Calculated properties

1. N vacancy decorated with 2 H atoms in the interfacial region of Si₃N₄ on the polar faces of Al₀.₂₅Ga₀.₇₅N, site in Al₀.₂₅Ga₀.₇₅N, distance to interface 1 = 1.4 Å, Al₀.₂₅Ga₀.₇₅N(0001) metal face next to Si₃N₄: DFT-r2SCAN (remark: one site in one model; its depth differs with its charge; the same calculation in HSE06 missed its lab check) +1/-1 trap level above the Al₀.₂₅Ga₀.₇₅N valence band edge 2.90 eV
2. near-interface O interstitial at Al₂O₃ on Al₀.₂₅Ga₀.₇₅N(0001), 4.8 Å into the Al0.25Ga0.75N from interface 1, the Ga face, (0001), of Al0.25Ga0.75N against Al2O3, bonded to 2 Al + 2 Ga at charge +2, bonded to 3 Al at charge -2: DFT-r2SCAN (remark: one site in one model; includes a wider rearrangement of the stack; the defect moves or rebonds away from this site; the same calculation in HSE06 missed its lab check) +2/0 trap level above the Al₀.₂₅Ga₀.₇₅N valence band edge 0.69 eV, 0/-2 trap level above the Al₀.₂₅Ga₀.₇₅N valence band edge 2.48 eV
3. V_Al near the SiO₂/Al₀.₂₅Ga₀.₇₅N interface on the polar faces of Al₀.₂₅Ga₀.₇₅N, site 3.1 Å inside Al₀.₂₅Ga₀.₇₅N from interface 1, where the metal face (0001) of Al₀.₂₅Ga₀.₇₅N meets SiO₂, with 4 N nearest neighbours: DFT-r2SCAN (remark: one site in one model; the defect moves or rebonds away from this site; not converged with the cell's size; the same calculation in HSE06 missed its lab check) +3/0 trap level above the Al₀.₂₅Ga₀.₇₅N valence band edge 0.23 eV